Calculated properties

compound; system; theory; remark; result
monoclinic hafnium dioxide; lutetium–niobium complex (Lu_Hf–Nb_Hf), charge -1, spin 1/2, about C1 symmetry, nucleus: O with 3 Hf at 2.11 to 2.27 Å and 1 Nb at 2.21 Å, 2.21 Å from the atom with the most spin; r2SCAN on HSE06 geometries; in a test radical the isotropic part was over 25% off the all-electron value; "isotropic hyperfine parameter a for ¹⁷O -2.53 MHz; ¹⁷O dipolar hyperfine coupling T (A∥ = a_iso + 2T) -3.29 MHz"
α-cristobalite SiO2(101) with 4.9 single silanols per nm²; band of the O-H stretch of hydrogen-bonded OH bonded to Si (one mode per cell) at the reacting site after the step O-SiMe3* + HfCl4 → O-HfCl3* + SiMe3Cl (earlier: SiMe3(NMe2) binds at O-H and loses NMe2 as HNMe2), 1.6 nm² cell; DFT (PBEsol); "such values missed their lab check in r2SCAN+rVV10; the product may have lower forms"; harmonic vibrational wavenumber ν̃ 3442 1/cm